First-principles data

Calculations on W₂O₉B₂ [Pba2, #32] with r2SCAN yield an average volume per atom of 15.2 Å^3/atom. Calculations on Tl₃Ba [P6₃/mmc, #194] with r²SCAN+rVV10 yield an average volume per atom of 32.3 Å^3/atom.